Computed values

Al$_2$VO$_5$ (Cmcm, orthorhombic) (start: HSE06) was studied in DFT (HSE06), where its HSE06 band gap before the G0W0 quasiparticle correction equals 2.27 eV.
MgCoF$_6$ (R$\bar{3}$, rhombohedral) (start: HSE06) was studied in DFT (HSE06), where its HSE06 band gap before the G0W0 quasiparticle correction equals 3.03 eV.